formula & space group & theory & result \\
\hline
PtSbTe & No. 198 & rev-vdW-DF2 & net magnetization 0.00 μ_B/atom \\
Ta$_3$AlN$_4$ & No. 221 & DFT (r2SCAN) & net magnetization 0.00 μ_B/atom \\
calcio-olivine (Ca$_2$SiO$_4$) & - & DFT (r2SCAN) & ε$_{elec}$ from r2SCAN 2.83 \\
Hf6CoBi2 & P-62m & DFT (r2SCAN) & bulk modulus K 122 GPa \\